First-principles data

crystal	case	method	remark	TS energy shift, covered minus clean surface, gas-referenced [eV]
reaction Ni(CH2CHCH2)(Cp)* → Ni(CH2CCH2)(Cp)* + H* on Ni-terminated δ-Ni2Si(100) (axes b < a < c) precovered with 1.9 CH2CHCH2 per nm²	1.05 nm² of surface per periodic cell	rev-vdW-DF2	this method missed its lab check on clean surfaces' barriers; the layer rearranges into a higher form than its reference, and a lower one may exist; close to its periodic image, so may depend on the cell's size; DFT didn't follow the whole path; it binds differently on the clean surface	0.92
CH3CH2I* → CH2CH2I* + H* on Mo(110) precovered with 5.3 I/nm²	1.12 nm² of surface per periodic cell	optB88-vdW//rev-vdW-DF2	the same calculation in rev-vdW-DF2 missed its lab check on clean surfaces' barriers; the barrier may be too high, as the path starts above the reactants' lowest state; the clean surface's value is doubtful; the saddle is mainly another motion than the bond's breaking; further bonds break past the saddle	1.10
reaction Ru(cod)(CO)3* → Ru(cod)(CO)2* + CO* on Ru(0001) precovered with 7.5 NH per nm²	1.59 nm² cell, cod: 1,5-cyclooctadiene	RPBE//rev-vdW-DF2	the layer has a lower arrangement that the search missed; the clean surface's value is doubtful	1.60
(CH3)2NNH2* → CH3N(CH2)NH2* + H* on Rh(111) precovered with 3.0 CH2CHCH2/nm²	1.01 nm² of surface per periodic cell	RPBE//rev-vdW-DF2	the barrier may be too high, as the path starts above the reactants' lowest state; the layer rearranges into a higher form than its reference, and a lower one may exist	1.63
reaction IrCp(CO)2* → Ir(CO)2* + (Cp)* on Ir(211) precovered with 7.7 NH per nm²	1.82 nm² of surface per periodic cell	r2SCAN+rVV10//rev-vdW-DF2	the same calculation in rev-vdW-DF2 missed its lab check on clean surfaces' barriers; the barrier may be too high, as the path starts above the reactants' lowest state; the clean surface's value is doubtful	2.62
SiH2I2* → SiH2I* + I* (MnP-type RhSi(011), b < a < c, Si-terminated, precovered with 12.6 Si nm⁻²)	1.58 nm² of surface per periodic cell	rev-vdW-DF2	this method missed its lab check on clean surfaces' barriers; the search may have missed a lower arrangement of the layer; it binds differently on the clean surface	-0.09
the reaction Ni(tmeda)Cl2* + H* → Ni(tmeda)Cl* + HCl* on Ni/Si-terminated NiSi(111) precovered with 2.6 H per nm²	1.54 nm² cell, tmeda: tetramethylethylenediamine	optB88-vdW//rev-vdW-DF2	the same calculation in rev-vdW-DF2 missed its lab check on clean surfaces' barriers; it binds differently on the clean surface; the clean surface's cell may differ in width; the clean surface's value is doubtful	0.87
SiCl4(ads) → SiCl3(ads) + Cl(ads) on WSi2(112) (tetragonal, Si termination, O precoverage 2.4 nm⁻²)	1.24 nm² of surface per periodic cell	rev-vdW-DF2	this method missed its lab check on clean surfaces' barriers; the layer has a lower arrangement that the search missed; counts from the reactant's rearranged layer; the top may be too high, as its layer is in a higher form than the reactant's; the clean surface's value is doubtful; it binds differently on the clean surface	0.42